## low-density a-InGaZnO₄ (ρ = 5.53 g/cm³), O atom (bonded to 2 In and 1 Ga; 3.20 Å from the defect) at an O vacancy (charge 0; the missing O was bonded to 2 In, 1 Ga and 1 Zn; nearest metals Zn at 1.5 Å, Ga at 1.6 Å, In at 2.3 Å, In at 2.6 Å and Zn at 3.8 Å)
r2SCAN results
remark: not checked against measurements; a learned potential made the glass; with the core hole its sign may differ
ΔEB(O 1s, initial state) with respect to the pristine-film O average: -0.09 eV
O 1s binding energy shift without final-state effects, relative to the same atom in the absence of the defect: 0.02 eV